DFT results

MoCl5 adsorbed on a full inhibitor layer of (dimethylamino)trimethylsilane (bound by SiMe3(NMe2) + H* → SiC3H9* + C2H7N; 2.8 per nm²), less one molecule per cell, on amorphous SiO2 film surface with an areal OH density of 4.1/nm² (1.45 nm² supercell, gas pressure 10 Pa) was studied in transition-state theory on rev-vdW-DF2//r²SCAN+rVV10 (remark: not checked against measurements; one patch of a glass that a learned potential made; the slab has a lower form; with estimated vibrations), where its log10 of the equilibrium fractional coverage by the intact molecule, ignoring reactions (400 °C) equals -9.2.